Calculated properties

polar o-phase of HfO2 (Pca2₁), εxx = εyy = -3% referred to the polar phase's (001) plane, this phase's own lowest-energy orientation by r2SCAN+rVV10 => mean Bader net atomic charge on hafnium 2.73 e, mean Bader net atomic charge on oxygen -1.36 e
t-Hf0.5Zr0.5O2 (P42/nmc), coherent with the (101) plane of the polar phase at -2% biaxial strain, in its own most stable orientation, one SQS supercell (Hf16Zr16O64) by r2SCAN+rVV10 => mean Bader net atomic charge on hafnium 2.73 e, mean Bader net atomic charge on zirconium 2.69 e, mean Bader net atomic charge on oxygen -1.36 e